First-principles data

Ba2TiNbO6 (space group P4/mmm, No. 123), neutral O self-interstitial (O_i), 30 atoms/cell
functional: SCAN
density of states within about 0.4 eV of the Fermi level: 0.132 states/eV per atom

In3Ga2Sn2 (space group C2/m, No. 12), (100) face, 5.1 Å thin film
functional: DFT-PBEsol
surface energy: 0.47 J/m2

ordered SnS1.2Se0.8 (space group P3m1, No. 156), neutral vacant Sn site (Va_Sn) (site 2 of 5), 45-atom host supercell, chemical potentials taken from the elemental phases
functional: r²SCAN+D3(BJ)
defect formation energy: 3.20 eV

MgY3Sc3Se8 (space group R-3m, No. 166), neutral Sc on the Se site (Sc_Se) (5-fold site), 30-atom host supercell, chemical potentials taken from the elemental phases
functional: BEEF-vdW
remark: doubtful: it includes the strain energy of another functional's geometry
defect formation energy: 3.66 eV

Ca4PdO6 (space group R-3c, No. 167), Mg at the Ca position (Mg_Ca) (6-fold site), 1/16 substitution
functional: r²SCAN+D3(BJ)
substitution energy: 0.68 eV

AuInSb (space group F-43m, No. 216), (110) face, 4.7 Å thin film
functional: DFT-PBEsol
density of states within about 0.2 eV of the Fermi level: 0.450 states/eV per atom

Ba2SrZn, film, in (110) orientation,, ca. 8 Å thick
functional: DFT-PBEsol
work function: 2.49 eV

MgZn2 (space group C2/c, No. 15), (001) face, 12.1 Å thin film
functional: DFT-r2SCAN
density of states within about 0.2 eV of the Fermi level: 0.253 states/eV per atom

ordered Al1.5Ga2.5C3 (space group Pm, No. 6)
functional: DFT-PBEsol
remark: doubtful: it relaxed to a cell whose proportions differ from the given one's by over 8%
reflectance at 589 nm: 32.34 %
refractive index at 589 nm: 3.632
extinction coefficient at 589 nm: 0.132
refractive index at 193 nm: 2.504
extinction coefficient at 193 nm: 2.406

CaMgNbN3 (space group C2, No. 5)
functional: SevenNet-0 (machine-learned potential)
remark: doubtful: the cell and its end members may not have kept one structure
energy of mixing from Ca2NbN3 and Mg2NbN3 in the C2/c structure: 56.52 meV/atom

Pb5SSe3Te (space group Cm, No. 8), (010) face, 6.5 Å thin film
functional: PET-OMAD-S (machine-learned potential)
surface energy: 0.52 J/m2

Au9Sn (space group C2/m)
functional: HISS
calculated band gap: 0.00 eV